Simulation summary

Crystal; Symmetry; Case; Functional; Remark; Result
adsorption structure of SiF₄ on dehydrated a-SiO₂ bearing 1.4 free OH nm⁻² and strained, surface-exposed silicon atoms; -; coverage 0.69 per nm², reacted: split into SiF3 (on O) and F (on Si), 1 Si-F bond opened; rev-vdW-DF2//r2SCAN+rVV10; "the same calculation in r2SCAN+rVV10 missed its lab check; one small patch, and a learned potential made the glass; the surface is metastable, as it has a lower form; other products may be lower"; energy change on reactive adsorption of the gas-phase molecule (negative if exothermic) -2.95 eV
clean Si(100)-p(2×2) surface with asymmetric dimers; -; "O atom (in OH; bonded to H, and to Si of the surface; one of 2 alike) of reacted H2O2 (split into 2 × OH (on Si)), 0.85 nm⁻² coverage"; HSE06 ΔSCF on r2SCAN+rVV10 geometries; other products may be lower; O 1s binding energy (referenced to the vacuum level of the adsorbate-free surface, calibrated to one measured line) 536.99 eV
alpha-Al2O3; R-3c; Ga on Al's site next to interstitial H, charge +1, C1 symmetry, local vibrational mode: the 2nd highest of 3, a bend or wag of H across its bond to O; RPBE at r2SCAN's lattice; -; harm. freq. 1252 cm⁻¹
gaseous GaH2(OH2)⁺; -; singlet, cation of: aquadihydridogallium; ωB97X-D3(BJ); -; "center-to-ligand Ga-H separation 1.527 Å; Ga–O interatomic distance 2.009 Å; hydrogen–gallium–hydrogen angle 155 °; θ_H-Ga-O 103 °"
tetragonal (P42/nmc) Hf0.5Zr0.5O2 with La on 6.25% of the cation sites, compensating vacancies on 1.56% of the O sites and uncompensated vacancies on 3.12% of the O sites; -; stress-free, one quasi-random Hf15Zr15La2O61 cell; DFT-HSE06; "not checked against measurements; the tetragonal cell is distorted, and is tetragonal only on average"; calculated energy band gap (counting any defect levels) 2.08 eV
gaseous OsCl4; -; name: osmium tetrachloride; ωB97M-V//ωB97X-D3(BJ); a ground state's spin is unsure; "Cl 3p character of the vertically ionized orbital 52 %; Os 5d character of the vertically ionized orbital 46 %; RMS radius of the vertically ionized orbital 1.9 Å"
amorphous Si3N4 with 4.3 NH2 and 4.3 NH per nm²; -; reaction N-H* + HfCl4 → N-HfCl3* + HCl (first ligand exchange), surface cell area 1.16 nm²; RPBE//r2SCAN+rVV10; "r2SCAN+rVV10 missed its lab check on barriers; a lower path may exist; its edge-sharing tetrahedra may be unusually reactive; one patch of a glass that a learned potential made"; "activation energy from the adsorbed state 1.11 eV; ΔE_TS with reactants at infinite separation as reference 0.78 eV; reverse barrier from an intermediate -0.14 eV; maximum uphill energy along the full pathway through desorption, from any state to any later one 1.11 eV"
PtAl₂; Fm-3m; mode I cleavage on (111), isostructural with calcium fluoride; DFT-r2SCAN; "this method missed its lab check; leaves out plastic flow and lattice trapping"; mode I Griffith fracture toughness 0.60 MPa m^0.5